Simulation summary

We ran r²SCAN+U on Mn₅(AsF₆)₂F₁₈ (space group No. 2) and found that its largest site-resolved magnetic moment is 2.38 μB, its J_s is 0.00 T and its min(E_non-FM) − E_FM is -3 meV per magnetic atom. We ran HSE on NiCrO(AsO₄) (space group No. 15) and found that its largest site-resolved magnetic moment is 2.46 μB, its J_s is 0.13 T and its min(E_non-FM) − E_FM is -11 meV per magnetic atom. We ran r²SCAN on RbAg₂F₅ (space group No. 65) and found that its largest site-resolved magnetic moment is 0.40 μB, its J_s is 0.00 T and its min(E_non-FM) − E_FM is -54 meV per magnetic atom. We ran r²SCAN on PdCrS₂ (space group No. 166) and found that its largest site-resolved magnetic moment is 2.51 μB, its J_s is 0.00 T, its absolute spin polarisation at the Fermi level is 0.0 % and its min(E_non-FM) − E_FM is -40 meV per magnetic atom. When Ni₂MnGa (space group No. 12) is calculated with r²SCAN, the largest site-resolved magnetic moment is 3.61 μB, the J_s is 1.12 T, the absolute spin polarisation at the Fermi level is 14 % and the min(E_non-FM) − E_FM is 22 meV per magnetic atom. In the lab, Ni2MnGa (Fm-3m) shows an ordered moment of 3.05 μB (for Mn, 220 K, powder neutron diffraction). In the lab, Ni2MnGa (Heusler, Fm-3m) shows a saturation magnetisation of 0.603 T (290 K). We ran r²SCAN on ZrFeNi₄ (space group No. 216) and found that its largest site-resolved magnetic moment is 3.24 μB, its J_s is 0.65 T, its absolute spin polarisation at the Fermi level is 32 % and its min(E_non-FM) − E_FM is 133 meV per magnetic atom. When double perovskite Sr₂CuIrO₆ is calculated with r²SCAN, the largest site-resolved magnetic moment is 1.12 μB and the absolute spin polarisation at the Fermi level is 0.0 %. We ran r²SCAN on Fe₃ScO₆ (space group No. 33) and found that its largest site-resolved magnetic moment is 3.73 μB, its J_s is 0.00 T and its min(E_non-FM) − E_FM is -299.5 meV per magnetic atom. We ran r²SCAN on NaCuF₃ (space group No. 2) and found that its largest site-resolved magnetic moment is 0.76 μB. We ran r²SCAN+U on BaFe₃O₆ (space group No. 12) and found that its largest site-resolved magnetic moment is 3.94 μB, its J_s is 0.00 T and its min(E_non-FM) − E_FM is -8 meV per magnetic atom. When LaCo₂Al₃ (space group No. 63) is calculated with r²SCAN, the largest site-resolved magnetic moment is 1.26 μB, the J_s is 0.00 T, the absolute spin polarisation at the Fermi level is 0.0 % and the min(E_non-FM) − E_FM is -21 meV per magnetic atom. We ran r²SCAN on KGdAg₄ (space group No. 216) and found that its largest site-resolved magnetic moment is 7.40 μB, its J_s is 0.00 T, its absolute spin polarisation at the Fermi level is 0.0 % and its min(E_non-FM) − E_FM is -13 meV per magnetic atom. When UTaN₃ (space group No. 63) is calculated with r²SCAN, the largest site-resolved magnetic moment is 1.26 μB, the J_s is 0.00 T and the min(E_non-FM) − E_FM is -45 meV per magnetic atom. When Li₃Cu₂O₄ (space group No. 12) is calculated with r²SCANh, the largest site-resolved magnetic moment is 0.69 μB and the J_s is 0.00 T. We ran r²SCAN+U on Li₂Ca₃V₂F₁₂ (space group No. 12) and found that its largest site-resolved magnetic moment is 2.24 μB, its J_s is 0.00 T and its min(E_non-FM) − E_FM is -75 meV per magnetic atom. When Rb₂LiFeF₆ (space group No. 123) is calculated with r²SCAN+U, the largest site-resolved magnetic moment is 4.01 μB, the J_s is 0.00 T and the min(E_non-FM) − E_FM is -100 meV per magnetic atom. We ran r²SCAN on Rh₂VGa (space group No. 225) and found that its largest site-resolved magnetic moment is 1.61 μB, its J_s is 0.00 T, its absolute spin polarisation at the Fermi level is 0.0 % and its min(E_non-FM) − E_FM is -5 meV per magnetic atom. When CuFeCl₄ (space group No. 112) is calculated with r²SCAN+U+rVV10 (remark: the magnetic order is undecided), the largest site-resolved magnetic moment is 3.83 μB, the J_s is 0.00 T and the min(E_non-FM) − E_FM is 0.0 meV per magnetic atom. We ran r²SCAN on Ba₂SnTcO₆ (space group No. 225) and found that its largest site-resolved magnetic moment is 1.70 μB, its J_s is 0.00 T and its min(E_non-FM) − E_FM is -22 meV per magnetic atom. When CoFeF6 (space group P-1) is calculated with r²SCAN+U, the largest site-resolved magnetic moment is 4.08 μB, the J_s is 0.03 T and the min(E_non-FM) − E_FM is -119 meV per magnetic atom. We ran GGA-PBE on Gd₄ZnAl (space group No. 26) and found that its largest site-resolved magnetic moment is 7.09 μB, its J_s is 0.00 T, its absolute spin polarisation at the Fermi level is 0.0 % and its min(E_non-FM) − E_FM is -1 meV per magnetic atom. When GdMoB₃ (space group No. 11) is calculated with GGA-PBE, the largest site-resolved magnetic moment is 6.92 μB, the J_s is 0.00 T, the absolute spin polarisation at the Fermi level is 0.0 % and the min(E_non-FM) − E_FM is -3 meV per magnetic atom. When Ag₃F₈ (space group No. 14) is calculated with r²SCAN (remark: the magnetic order is undecided), the largest site-resolved magnetic moment is 0.54 μB, the J_s is 0.00 T and the min(E_non-FM) − E_FM is -1 meV per magnetic atom. We ran r²SCAN+U on CdMnV₂O₆ (space group No. 38) and found that its largest site-resolved magnetic moment is 4.09 μB, its J_s is 0.53 T and its min(E_non-FM) − E_FM is 7 meV per magnetic atom.